Simulation summary

Crystal  Case  Theory  Remark  Segregation energy relative to the equivalent site in bulk TiSi$_{2}$ (negative if bound), most stable site [eV]
interstitial C at the (101) twin boundary in C54 TiSi2  1.24 solute atoms per nm², with a the shortest axis and c the longest  r2SCAN  not checked against measurements  -1.05